Fe5GaAl4 (P4/mmm); r2SCAN meta-GGA; rigidity modulus: 81.4 GPa; Young's modulus: 205 GPa; transverse contraction ratio: 0.26; theoretical density: 5.93 g/cm³; K: 141 GPa; universal elastic anisotropy (AU): 1.9
N6ScZr5 (C2/m); r2SCAN meta-GGA; mean Sc Bader volume: 8.8 Å^3; mean Zr Bader volume: 11.5 Å^3; mean N Bader volume: 12.9 Å^3
Cu4Te5Se (Pmmn); r2SCAN meta-GGA; Cu 3d contribution to N(EF) in states per eV per Cu atom: 0.33; Te 5s contribution to N(EF) in states per eV per Te atom: 0.018; Te 5p contribution to N(EF) in states per eV per Te atom: 0.71; Se 4p contribution to N(EF) in states per eV per Se atom: 0.62
ScZr2AlN (P4/mmm); r2SCAN meta-GGA; zz component of the N electric-field-gradient tensor in its principal axis system: 0.49 ×10²¹ V/m²; asymmetry parameter η of the N EFG tensor: 0.00; magnitude of e²qQ/h at the N site: 0.242 MHz; frequency of the uppermost N NQR line: 0.181 MHz
AgF6MgSc (P-31c); r2SCAN meta-GGA; r2SCAN band gap without spin-orbit coupling: 3.66 eV
Y3PtAl5 (P-62m); r2SCAN meta-GGA; average Y Bader charge: 1.53 e; average Pt Bader charge: -3.57 e; average Al Bader charge: -0.21 e
BInIr2Ni (P4/mmm); r2SCAN meta-GGA; interband imaginary permittivity ε″ at 0.5 eV: 44; interband imaginary permittivity ε″ at 0.75 eV: 41; interband imaginary permittivity ε″ at 1 eV: 34; interband imaginary permittivity ε″ at 1.25 eV: 31; interband imaginary permittivity ε″ at 1.5 eV: 24; interband imaginary permittivity ε″ at 2 eV: 18
AuGaHf6 (Pm-3); r2SCAN meta-GGA; average volume per atom: 20 Å^3/atom
AgF6Fr2Lu (Fm-3m); r2SCAN meta-GGA; ΔE(VB1–VB2): 0.00 eV
Mg2O4Ru (P4122); r²SCAN shifted to the HSE06 gap; RI at 589 nm (polarization ⊥ c): 1.79; refractive index nc at 589 nm: 1.13
Ir2Ni2Rh (C2/m); r2SCAN meta-GGA; Fermi-level density of states: 1.09 per eV per atom
Cr4GaGeC2 (P-6m2); r2SCAN meta-GGA; 4s-projected electron count per Ge site in the occupied bands: 1.4; germanium 4s band centre (filled states only, Fermi level at zero): -9.02 eV; 4p-projected electron count per Ge site in the occupied bands: 2.8; germanium 4p band centre (filled states only, Fermi level at zero): -3.84 eV; 2p-projected electron count per C site in the occupied bands: 3.3; carbon 2p band centre (filled states only, Fermi level at zero): -4.65 eV
Br8CaCs3K3 (R-3m); r²SCAN+rVV10; energy above the convex hull: 38 meV/atom; cohesive energy: 3.33 eV/atom; theoretical density: 3.16 g/cm³
P2RhSrTi (I-4m2); r2SCAN meta-GGA; average volume per atom: 19 Å^3/atom
Ba2In2PSb2 (P-1); r²SCAN+rVV10; free-carrier plasma energy without interband screening: 3.88 eV; minimum unscreened plasma energy over polarizations: 1.10 eV; energy of the lowest plasmon mode: 11.36 eV; solar absorptance of an opaque sample: 49 %; visible transmittance T_vis at a film thickness of 10 nm: 35 %; width of the hyperbolic region: 0.28 eV
AgAu5Mg2 (Pbam); r2SCAN meta-GGA; Fermi-level density of states: 0.28 per eV per atom